We ran HSE06 hybrid DFT on Ti at an interstitial site in monoclinic HfO2 (space group P21/c) (total spin moment of 0 μB in the +2 charge state and 1 μB in the +1 charge state) (remark: the spin is unsure) and found that its charge-state transition level (+1/+2) referenced to the VBM is 4.15 eV and its charge-state transition level (+1/+2) under the CBM is 1.57 eV. We ran detailed balance with unit sticking on optB88-vdW//rev-vdW-DF2 on Ni(EtCp)2 adsorbed on Ni-terminated δ-Ni2Si(100) (axes b < a < c) (remark: the same calculation in rev-vdW-DF2 missed its lab check on binding energies) and found that its log10(k_des/s⁻¹) at 200 °C is -2.1, its log10(k_des/s⁻¹) at 300 °C is 1.6 and its log10(k_des/s⁻¹) at 400 °C is 4.3.